DFT results

WTaN$_2$ in #123 / PBE (remark: doubtful: it includes the strain energy of another functional's geometry) / energy of formation -0.27 eV per atom